Computed values

Al1 Pd6 Ta1 [P4/mmm], +2% uniaxial strain parallel to [001] by HSE12s -> density of states within about 0.2 eV of the Fermi level 0.124 states/eV per atom
ThCr2Si2-type BaPd2As2 [I4/mmm], under an applied pressure of 4.5 GPa by PBEsol -> density of states within about 0.2 eV of the Fermi level 0.412 states/eV per atom
Co1 Ti1 [Pm-3m], -2.4% uniaxial strain parallel to [111] by BEEF-vdW -> density of states within about 0.2 eV of the Fermi level 0.961 states/eV per atom, mean Fermi velocity 3.321 10⁵ m/s, spin polarisation near the Fermi level 43.37 %, magnetocrystalline anisotropy (positive for an easy axis) 0.000 meV/atom, magnetocrystalline anisotropy per volume (positive for an easy axis) 0.002 MJ/m³, orbital moment of the most magnetic element 0.036 μB
Ir5Ag [P4/mmm] by r2SCAN -> density of states within about 0.2 eV of the Fermi level 0.860 states/eV per atom
TmTlTe2 [R-3m] by optB86b-vdW+U+SOC (remark: not the ground state; doubtful: the run may have ended in a false, metastable or unconverged electronic or spin state) -> density of states within about 0.2 eV of the Fermi level 0.760 states/eV per atom, largest spin moment on one atom 1.718 μB, largest orbital moment on one atom, in size 2.560 μB
Ag1 Mg5 Rh1 [P4/mmm] by AM05 -> density of states within about 0.2 eV of the Fermi level 0.422 states/eV per atom, shear modulus (Hill average) 25.91 GPa, Young's modulus (Hill average) 68.15 GPa, elastic constant C11 106.2 GPa, elastic constant C12 28.48 GPa, elastic constant C13 51.96 GPa
TaWNbC3 [P3m1] by WC -> density of states within about 0.2 eV of the Fermi level 0.406 states/eV per atom
YZn2Al [P63/mmc] by BLYP -> density of states within about 0.2 eV of the Fermi level 0.230 states/eV per atom